At the PBEsol+DMFT level, YRh₂Al₂ [Fmmm] shows a largest screened d-shell local moment in the paramagnetic phase of 0.034 μB, a maximum instantaneous local moment of a d shell of 1.132 μB and a mass enhancement factor of 1.025.
At the PBEsol+DMFT level, YZr₂Rh [P4mm] shows a largest screened d-shell local moment in the paramagnetic phase of 0.081 μB, a maximum instantaneous local moment of a d shell of 1.210 μB and a mass enhancement factor of 1.021.
At the PBEsol+DMFT level, TaIrCoAl [R3m] (biaxially strained by -3% in the (110) plane, cell otherwise fixed) shows a largest screened d-shell local moment in the paramagnetic phase of 1.516 μB and a maximum instantaneous local moment of a d shell of 1.838 μB.
According to PBEsol+DMFT, Cu₂NiSiO₄ [P2/m] (under uniaxial strain of +1.6% in the [001] direction, other dimensions fixed) has a largest screened d-shell local moment in the paramagnetic phase of 1.870 μB and a maximum instantaneous local moment of a d shell of 1.907 μB.
According to PBEsol+DMFT, MgTiIrIn [F4̄3m] has a largest screened d-shell local moment in the paramagnetic phase of 0.044 μB and a maximum instantaneous local moment of a d shell of 1.645 μB.
According to PBEsol+DMFT, Hf₂Nb₂CN₃ [Pmmm] has a largest screened d-shell local moment in the paramagnetic phase of 0.087 μB, a maximum instantaneous local moment of a d shell of 1.633 μB and a mass enhancement factor of 1.074.
At the PBEsol+DMFT level, ordered CdMnSe₀.₅Te₁.₅ [P3m1] (remark: not the ground state) shows a largest screened d-shell local moment in the paramagnetic phase of 4.852 μB and a maximum instantaneous local moment of a d shell of 4.867 μB.
According to PBEsol+DMFT, Ag2Ni2AsP [P4mm] (on the lattice of Rh2Ni2AsP) has a largest screened d-shell local moment in the paramagnetic phase of 0.064 μB, a maximum instantaneous local moment of a d shell of 0.970 μB and a mass enhancement factor of 1.142.
At the PBEsol+DMFT level, FeRh₃Al₂ [P4/mmm] (-3% strain applied along the [100] axis) shows a largest screened d-shell local moment in the paramagnetic phase of 2.932 μB and a maximum instantaneous local moment of a d shell of 3.066 μB.
According to PBEsol+DMFT, ordered Sr₀.₇₅Ca₀.₂₅RuP [I4mm] has a largest screened d-shell local moment in the paramagnetic phase of 0.000 μB, a maximum instantaneous local moment of a d shell of 1.415 μB and a mass enhancement factor of 1.048.
According to PBEsol+DMFT, BaVNiP₂ [I4̄m2] ((110)-plane biaxial strain: -0.8%) has a largest screened d-shell local moment in the paramagnetic phase of 0.743 μB, a maximum instantaneous local moment of a d shell of 1.987 μB and a mass enhancement factor of 1.677.
At the PBEsol+DMFT level, CuTiP₂ [P4/nmm] (lattice fixed to that of CuZrP₂) shows a largest screened d-shell local moment in the paramagnetic phase of 0.127 μB, a maximum instantaneous local moment of a d shell of 1.603 μB and a mass enhancement factor of 1.140.